underdense amorphous InGaZnO₄ of density 5.53 g/cm³, In atom (with a share of the trapped electrons; neighbours O at 2.14, 2.20, 2.20 and 2.47 Å; nearest metal Ga at 2.60 Å; 1.71 Å from the defect) at an O vacancy (charge 0; the missing O was bonded to 1 In and 2 Ga; nearest metals Ga at 1.5 Å, In at 1.7 Å, Ga at 2.5 Å, Zn at 3.3 Å and In at 3.4 Å) / HSE06 ΔSCF on r2SCAN geometries (remark: not checked against measurements; a learned potential made the glass) / In 3d core-level binding energy shift relative to the In average in the defect-free film -0.33 eV